Computed values

At the the learned potential PET-MAD, at its own relaxed structure and not DFT's level, BaCu2O in No. 129 shows a volume in a learned potential, at its own relaxed structure of 16.92 Å³ per atom, a formation energy in a learned potential, at its own relaxed structures of -1.282 eV per atom and an energy above rivals in a learned potential, at its own relaxed structures of 114 meV per atom.
At the r²SCAN+U+rVV10 level, CoSnO4 in No. 13 shows a largest atomic moment of 0.90 μB, a magnetisation of 0.00 T and a lead of parallel spins over the best other order of -10 meV per magnetic atom.